Computed values

| formula | space group | system | functional | mean NN distance [Å] | film thickness measured between the outermost atomic centers [Å] | smallest interatomic separation [Å] |
|---|---|---|---|---|---|---|
| K2MoO2S2 | C2/c | (001) surface, 4.1 Å film | HSE | 2.155 | 3.354 | 1.742 |
| ZrCuGe(001) slab | P4/nmm | 20.0 Å film | r²SCAN | 2.594 | 17.50 | 2.465 |
| Sc₂SbTe(110) slab | P4/mmm | 11.6 Å film | r²SCAN | 2.884 | 9.233 | 2.795 |
| CuBiSF₂(110) slab | Cmcm | 7.3 Å film | HSE | 2.186 | 6.111 | 2.165 |